We ran r²SCAN with HSE06 band edges on crystalline Pt3Ni on amorphous ZrO2 (remark: a learned potential made the glass; doubtful) and found that its hole barrier is 2.936 eV.